Simulation summary

When CaNi2P2 (I4/mmm) is calculated with PET-OMat-S (machine-learned potential), the energy of formation is -0.87 eV/atom. When PbSe2 (P42/mnm) is calculated with PBE (remark: doubtful: it includes the strain energy of another functional's geometry), the energy of formation is 0.10 eV/atom. When delta-Al3Ni2 (P-3m1) is calculated with r2SCAN (remark: doubtful: it includes the strain energy of another functional's geometry), the energy of formation is -0.65 eV/atom. Measurements on Al3Ni2 (P-3m1) find a formation enthalpy of -67.5 kcal/mol (298 K). We ran r2SCAN on Ti₂NbMoN₄ (Cmmm, No. 65) and found that its energy of formation is -1.29 eV/atom. When ZrWN (P3m1, No. 156) is calculated with r2SCAN, the energy of formation is -0.69 eV/atom. When B2 CaTl is calculated with optB88-vdW, the energy of formation is -0.50 eV/atom. Measurements on it find a formation enthalpy of -39 kcal/mol (CsCl type, 298 K). We ran PET-OMAD-S (machine-learned potential) on Sr3CaTe4 (Pm-3m) and found that its energy of formation is -1.71 eV/atom. We ran PET-MAD-S 1.6 (machine-learned potential) on Ru₂Al₃ (I4/mmm, No. 139) and found that its energy of formation is -0.76 eV/atom. When GaAlPSb (P3m1) is calculated with LAK (remark: doubtful: it includes the strain energy of another functional's geometry), the energy of formation is -0.36 eV/atom. We ran PET-MAD-S 1.6 (machine-learned potential) on TaNbC2 (P4/mmm) and found that its energy of formation is -0.72 eV/atom. When YGaN₂ (P-4m2, No. 115) is calculated with PET-MAD-S 1.6 (machine-learned potential), the energy of formation is -1.00 eV/atom. We ran PBEsol on PdNiSn₂ (P-3m1, No. 164) and found that its energy of formation is -0.42 eV/atom.